With r2SCAN, we obtain for Lu7Te in Cmcm, orthorhombic (r2SCAN structure, axes a < b < c) (remark: a lower, magnetic state may exist) a product ρλ of resistivity and mean free path (constant mean free path, along a) of 13.1 ×10⁻¹⁶ Ω m², a product ρλ of resistivity and mean free path (constant mean free path, along b) of 61.6 ×10⁻¹⁶ Ω m², a product ρλ of resistivity and mean free path (constant mean free path, along c) of 64.2 ×10⁻¹⁶ Ω m² and a product ρλ of resistivity and mean free path (constant mean free path, from the conductivity's mean over directions) of 27.7 ×10⁻¹⁶ Ω m².

With r2SCAN with spin–orbit coupling, we obtain for TlPd5P in P4/mmm, tetragonal (r2SCAN structure) a product ρλ of resistivity and mean free path (constant mean free path, along a) of 40.8 ×10⁻¹⁶ Ω m², a product ρλ of resistivity and mean free path (constant mean free path, along c) of 23.3 ×10⁻¹⁶ Ω m² and a product ρλ of resistivity and mean free path (constant mean free path, from the conductivity's mean over directions) of 32.6 ×10⁻¹⁶ Ω m².